DFT results

calcium monophosphide (P-62m)
functional: HSE
calculated minimum direct band gap: 1.765 eV

Cs2CdZn2O4 (C2/m)
functional: MACE-MPA-0+D3(BJ) (machine-learned potential)
Hill shear modulus: 14.73 GPa
Hill-averaged Young's modulus: 40.03 GPa
highest Gamma-point phonon wavenumber of the calculated cell: 438.7 cm⁻¹
Poisson's ratio (Voigt–Reuss–Hill average): 0.359
isotropic aggregate V_P: 3.337 km/s
shear sound speed (polycrystalline): 1.567 km/s

CuAgBi₂O₄ (C2/m)
functional: PBEsol0
calculated electronic band gap: 2.91 eV

Zn2Ge2PAs3 (C2)
functional: r²SCAN
conduction-band effective mass: 0.06 m0